Calculated properties

Crystal, Symmetry, Case, Method, Remark, Result
Zr2RuIn, "P4/mmm, #123", at 8 GPa, PBEsol+DMFT, -, largest long-lived d-shell local moment in the paramagnetic state 0.067 μ_B; largest instantaneous d-electron local moment 1.486 μ_B; quasiparticle mass enhancement 1/Z 1.028
BaAg2MoS4, "I222, #23", -, PBEsol+DMFT, not the ground state, largest long-lived d-shell local moment in the paramagnetic state 1.628 μ_B; largest instantaneous d-electron local moment 2.181 μ_B
Ta3NbW2C3, "P3m1, #156", -, PBEsol+DMFT, -, largest long-lived d-shell local moment in the paramagnetic state 0.000 μ_B; largest instantaneous d-electron local moment 1.680 μ_B; quasiparticle mass enhancement 1/Z 1.014
TaNb2Mo5, "I4/mmm, #139", -, PBEsol+DMFT, -, largest long-lived d-shell local moment in the paramagnetic state 0.089 μ_B; largest instantaneous d-electron local moment 1.756 μ_B; quasiparticle mass enhancement 1/Z 1.087